Calculated properties

Calculations on hexagonal MoC(10-10) deposited on cubic BaSnO3(110), lattice match 2 with r2SCAN+rVV10 (remark: this method failed a lab check: work of separation) yield a work of separation W_sep of 1.84 J m-2.
Calculations on Fm-3m KBr(100) on Pm-3m CsPbF3(100) with r2SCAN+rVV10 yield a work of separation W_sep of 0.407 J m-2, a closest atomic contact across the interface of 2.69 angstrom and an interface dipole potential of 1.15 eV.
With r2SCAN+rVV10, we obtain for monoclinic LaTaO4(001) deposited on cubic KCl(110) a work of separation W_sep of 0.537 J m-2, a closest atomic contact across the interface of 2.57 angstrom and an interface dipole potential of 0.508 eV.
With r2SCAN+rVV10, we obtain for cubic TiW(100) [bcc (100)] deposited on tetragonal ZnSb2O6(100) (remark: this method failed a lab check: work of separation) a work of separation W_sep of 4.38 J m-2.
With r2SCAN+rVV10, we obtain for trigonal MgI2(0001) deposited on trigonal La2O2S(0001) a work of separation W_sep of 0.310 J m-2, a closest atomic contact across the interface of 3.66 angstrom and an interface dipole potential of -0.262 eV.
With r2SCAN+rVV10, we obtain for orthorhombic Si2N2O(010) deposited on rhombohedral CaPtF6(01-12) a work of separation W_sep of 1.34 J m-2, a closest atomic contact across the interface of 1.62 angstrom and an interface dipole potential of -0.889 eV.
With r2SCAN+rVV10, we obtain for P63mc CdBr2(0001) [4H polytype] on P-3m1 La2O2S(0001), fit 2 a work of separation W_sep of 0.250 J m-2, a closest atomic contact across the interface of 3.13 angstrom and an interface dipole potential of 0.0160 eV.
With r2SCAN+rVV10, we obtain for Fm-3m Ba2MgWO6(110) on F-43m SiGe(110) a work of separation W_sep of 1.38 J m-2, a closest atomic contact across the interface of 1.73 angstrom and an interface dipole potential of -1.98 eV.
Calculations on Pnma LaYO3(110) on 6H SiC(0001)A, fit 2 with r2SCAN+rVV10 yield a work of separation W_sep of 2.95 J m-2, a closest atomic contact across the interface of 1.66 angstrom and an interface dipole potential of -2.09 eV.
Calculations on Fm-3m Au(100) on P4/nmm CaHBr(001) with r2SCAN+rVV10 (remark: this method failed a lab check: work of separation) yield a work of separation W_sep of 0.386 J m-2.
With r2SCAN+rVV10, we obtain for hexagonal GaN(10-10) deposited on trigonal MgO2H2(0001) a work of separation W_sep of 0.943 J m-2, a closest atomic contact across the interface of 1.75 angstrom and an interface dipole potential of 3.97 eV.
With r2SCAN+rVV10, we obtain for cubic Al(100) deposited on cubic RbI(100) (remark: this method failed a lab check: work of separation) a work of separation W_sep of 0.243 J m-2.